Computed values

According to RPBE//rev-vdW-DF2, the reaction cyclo[CH2CH2CH2CHCH]* → cyclo[CH2CH2CHCHCH]* + H* on Cu(111) (remark: not checked against measurements) has an energy of reaction with all species adsorbed separately of 0.93 eV.
At the rev-vdW-DF2 level, the elementary step *Al(Me-amd)(CH3) → *Al(Me-amd) + *CH3 over Al/Ir-terminated IrAl(110) (Me-amd: N,N'-dimethylacetamidinate) (remark: this method puts whole depositions too far uphill) shows an energy of reaction with all species adsorbed separately of -0.12 eV.
According to optB88-vdW//rev-vdW-DF2, the reaction CH3CHCHC* → CH2CHCHC* + H* on Si-terminated NbSi2(10-12) (remark: not checked against measurements) has an energy of reaction with all species adsorbed separately of 0.21 eV.
At the r²SCAN+rVV10 level, the reaction C (second layer) + Si (top layer) → C (top layer) + Si (second layer) (direct exchange between the top two layers; the two bonded atoms swap places directly, with no adatom or vacancy to help) on clean strained-Si (001) surface (2×1, −3.0% in-plane strain) (2.22 nm² surface cell) (remark: not checked against measurements; a bare dimer is flat rather than buckled in some state) shows a reaction energy (negative = exothermic) of -0.14 eV and a reaction energy to the product, at the best site found of -0.30 eV.
At the HSE06-D3(BJ)//r²SCAN+rVV10 level, the reaction O-H* + O-Mg(C5H5)* → (O)2Mg* + CpH (later ligand exchange; following O-H* + MgCp2 → O-Mg(C5H5)* + CpH; the grafted Mg is bonded to one O and one OH of the surface) on non-crystalline SiO2 with 4.1 surface OH per nm² (1.45 nm² surface cell) (remark: not checked against measurements; one patch of a glass that a learned potential made) shows an E_rxn to fully separated products of 1.58 eV, a reaction energy to separated products at the most favorable site found of 1.59 eV, an energy change of reaction up to the adsorbed products of 0.23 eV and an energy required to desorb the gaseous product of 1.35 eV.
According to rev-vdW-DF2, cyclo[CH2CH2CH2CH2CH2CH2CHCH]* → cyclo[CH2CH2CH2CHCH2CH2CHCH]* + H* on Ir(211) (remark: not checked against measurements) has an energy of reaction with all species adsorbed separately of -0.34 eV.
At the RPBE//rev-vdW-DF2 level, the Rh(CH3)(CO)2* + H* → Rh(CO)2* + CH4* step on the (110) surface of RhAl with mixed Al/Rh termination (remark: this method puts whole depositions too far uphill) shows an energy of reaction with all species adsorbed separately of -0.88 eV.
At the RPBE//r²SCAN+rVV10 level, the reaction Hacac → C5H7O2* + H* (by C-H scission; Hacac = acetylacetone (enol)) on pristine Co(0001) (0.84 nm² supercell) (remark: not checked against measurements) shows an energy of the adsorbed products relative to the separated reactants, with surface annealing of 0.62 eV.
According to RPBE//r²SCAN+rVV10, the reaction Cl* + H* → HCl(g) (recombinative desorption) at neighbouring atoms of two dimers in one row (Ge-Cl and Ge-H) on otherwise clean Si(001)-2×1, with its top two layers of Ge (2.36 nm² surface cell) (remark: not checked against measurements; a state with two lone dangling bonds may have a lower, spin-polarized form) has an E_rxn to fully separated products of 1.06 eV, an energy change of reaction up to the adsorbed products of 1.07 eV and an energy required to desorb the gaseous product of -0.01 eV.
According to ωB97M-V//r²SCAN+rVV10, the reaction [C4H7O2]* + MoO2Cl2 → Cl* + [C4H7O2]MoO2Cl at a full inhibitor layer of butanoic acid (bound by nPrCOOH + NH2* → C4H7O2* + NH3; 4.3 per nm²), less one molecule per cell, on a-Si3N4 with 4.3 NH2/nm² and 4.3 NH/nm² (1.16 nm² supercell) (remark: not checked against measurements; its edge-sharing tetrahedra may be unusually reactive; one patch of a glass that a learned potential made; the slab has a lower form) has a ΔE_r for forming the adsorbed products from the non-interacting reactants of -0.10 eV and a reaction energy to the fully separated products, referenced to the separated reactants of 0.75 eV.
At the RPBE//rev-vdW-DF2 level, SiH3SiH2SiH2(ads) → SiH2SiH2(ads) + SiH3(ads) on Si-terminated t-MoSi2(112) (remark: not checked against measurements) shows an energy of reaction with all species adsorbed separately of -0.90 eV.
According to optB88-vdW//rev-vdW-DF2, the reaction step from AlH3F* and RuOF3* to RuHOF3* and AlH2F* on the Ru(0001) facet (remark: this method puts whole depositions too far uphill) has an energy of reaction with all species adsorbed separately of 0.47 eV.
According to optB88-vdW//rev-vdW-DF2, the reaction Ni(CH2CHCH2)(Cp)* + H* → Ni(Cp)* + CH3CHCH2* on Al/Ni-terminated NiAl(110) (remark: this method puts whole depositions too far uphill) has an energy of reaction with all species adsorbed separately of -1.51 eV.
According to r²SCAN+rVV10, the reaction [C4H12NSi]H* + MoCl5 → [C4H12NSi]MoCl4* + HCl at a full inhibitor layer of bis(dimethylamino)dimethylsilane (bound by SiMe2(NMe2)2 + 2 H* → SiC4H13N* + C2H7N; 2.0 per nm²) on amorphous WO3 with 4.1 OH per nm² (a model of tungsten's native oxide) (1.46 nm² cell) (remark: not checked against measurements; a product has no bond to the surface, and might desorb; one patch of a glass that a learned potential made; other bonds change too; the reference layer relaxed to a lower form) has a ΔE_r for forming the adsorbed products from the non-interacting reactants of -1.18 eV and a reaction energy to the fully separated products, referenced to the separated reactants of -0.72 eV.
At the optB88-vdW//r²SCAN+rVV10 level, the reaction O-H* + SiHCl3 → O-SiHCl2* + HCl on a-Si2N2O with mixed termination (1.7 NH2 + 3.4 OH + 3.4 NH per nm²) (1.18 nm² supercell) (remark: not checked against measurements; its edge-sharing tetrahedra may be unusually reactive; one patch of a glass that a learned potential made; the adsorbed by-product has given its proton to another atom; the slab has a lower form) shows a ΔE_r for forming the adsorbed products from the non-interacting reactants of -1.41 eV and an energy of desorption of the volatile product of 0.78 eV.
According to HSE06-D3(BJ)//r²SCAN+rVV10 with a CCSD(T) cluster correction, the etch step (*Si)3SiF + CF3(g) → (*Si)2SiF(CF3) + *Si• (CF3• breaking the Si-Si back bond) on Si(111) with one F on each top Si atom (1.15 nm² surface cell) (remark: not checked against measurements; its electronic state is in doubt) has a ΔE_rxn (separated reactants → product) of 0.08 eV.
According to r²SCAN+rVV10, the reaction C4H7O2* + H* → C3H8 + CO2* at a full inhibitor layer of butanoic acid (bound by nPrCOOH + OH* → C4H7O2* + H2O; 4.5 per nm²) on non-crystalline Al2O3 with 7.2 surface OH groups per square nanometer (1.11 nm² supercell) (remark: this method missed its lab check on layers' densities and losses; a product that is written as adsorbed lies loose; one patch of a glass that a learned potential made; other bonds change too; the slab has a lower form) has a reaction energy ΔE, products in the adsorbed state of 0.59 eV, an E_rxn, separated final state of 0.84 eV and an energy of desorption of the volatile product of 0.25 eV.
At the RPBE//rev-vdW-DF2 level, the reaction SiBr3N(CH3)2* → SiBr2N(CH3)2* + Br* on Si-terminated C54-TiSi2(111) (remark: not checked against measurements) shows an energy of reaction with all species adsorbed separately of -0.72 eV.
According to rev-vdW-DF2, the reaction SiH2F* → SiH2* + F* on W(110) (remark: not checked against measurements) has an energy of reaction with all species adsorbed separately of 0.27 eV.
According to rev-vdW-DF2 on r²SCAN+rVV10 geometries, the reaction Sn-O + HF → Sn-F + H-O of one molecule with one Sn-O bond in vitreous SnO2 (mean from a sample of 3 typical bonds) (remark: the same calculation in r2SCAN+rVV10 missed its lab check on reaction energies; a learned potential made the glass; the search is unsure in glasses with a metal; many such bonds gave no path; at some sites the attacked bond doesn't fully break) has a reaction energy relative to the gas-phase molecule and the pristine glass (negative = exothermic) of 0.72 eV.
At the r²SCAN+rVV10 level, the reaction butanal → C4H7O* + H* (as an enolate) on non-crystalline TiO2 with 4.1 surface OH groups per square nanometer (1.46 nm² supercell) (remark: not checked against measurements; one patch of a glass that a learned potential made) shows an energy of the adsorbed products relative to the separated reactants, with surface annealing of -0.66 eV.
According to RPBE//r²SCAN+rVV10, the reaction SiMe2(NMe2)2 → C6H17N2Si* + H* (by C-H scission; SiMe2(NMe2)2 = bis(dimethylamino)dimethylsilane) on pristine Mo(110) (1.12 nm² supercell) (remark: not checked against measurements) has an energy of the adsorbed products relative to the separated reactants, with surface annealing of 0.00 eV.
At the rev-vdW-DF2 level, the reaction Al(CH3CH(CH2)CH3)3Cl* + ScCl2* → Al(CH3CH(CH2)CH3)2Cl* + Sc(CH3CH(CH2)CH3)Cl2* on Al/Sc-terminated Al3Sc(111) (remark: this method puts whole depositions too far uphill) shows an energy of reaction with all species adsorbed separately of -0.89 eV.
According to rev-vdW-DF2, CH3* → CH2* + H* on CH3-precovered Rh(111) (6.0 CH3/nm²) (surface cell area 1.01 nm²) (remark: not checked against measurements; the search may have missed a lower arrangement of the layer) has an energy of reaction with all species adsorbed separately of -0.15 eV.
At the RPBE//rev-vdW-DF2 level, scission of CHNH* into HCN* and H* on Si-terminated MnP-type RhSi(011) (cell axes ordered b < a < c) (remark: not checked against measurements) shows an energy of reaction with all species adsorbed separately of 0.51 eV.
At the ωB97M-V//r²SCAN+rVV10 level, the etch step *HfF4 + *O + HF(g) + HF(g) → *HfF4-F + *O-H + HF(g) (HF splitting its H-F bond over HfF4 and O, with a second HF as the proton's relay) on amorphous HfO2 film surface carrying 6.7 fluorine atoms per nm² (initial bond lengths at one Hf site: Hf–O 1.96, 2.03, 2.03 Å, Hf–F 2.16, 2.18, 2.25, 2.43 Å, cell area 1.19 nm²) (remark: not checked against measurements; one patch of a glass that a learned potential made; one site of one small amorphous model; other bonds change too; the product isn't quite the equation's; the surface is metastable, as it has a lower form) shows an energy of the separated products relative to the separated reactants of -1.17 eV, an energy of the adsorbed product state with respect to the separated reactants of -1.66 eV and an E_des(product) of 0.49 eV.
According to optB88-vdW//rev-vdW-DF2, the reaction Al(iPr-amd)(C2H5)* → Al(iPr-amd)* + C2H5* on Al-terminated θ-CuAl2(001) (iPr-amd: N,N'-diisopropylacetamidinate) (remark: this method puts whole depositions too far uphill) has an energy of reaction with all species adsorbed separately of 0.36 eV.
At the rev-vdW-DF2 level, the CH3N(CH)CH2* → CH3N(C)CH2* + H* step on the Ni-terminated δ-Ni2Si(100) slab (axes b < a < c) (remark: not checked against measurements) shows an energy of reaction with all species adsorbed separately of 0.61 eV.
According to rev-vdW-DF2, the reaction AlCl2F* → AlClF* + Cl* on Al-terminated Al3Ti(110) (remark: this method puts whole depositions too far uphill) has an energy of reaction with all species adsorbed separately of 0.29 eV.
According to rev-vdW-DF2, splitting of SiH3SiHSiH3* into SiH3SiH* + SiH3* on the mixed cobalt/silicon-terminated CoSi2(110) surface (remark: not checked against measurements; an adsorbate has partly split) has an energy of reaction with all species adsorbed separately of -0.45 eV.
According to optB88-vdW//rev-vdW-DF2, cleavage of hydrogen from surface-bound MoO(OH)Br2, with MoO2Br2 and H both staying adsorbed, on Mo3Si(110) terminated by silicon (remark: this method puts whole depositions too far uphill) has an energy of reaction with all species adsorbed separately of -0.05 eV.
According to rev-vdW-DF2, *SiHI → *SiI + *H on the Ni/Si-terminated NiSi(111) facet (remark: not checked against measurements) has an energy of reaction with all species adsorbed separately of -0.84 eV.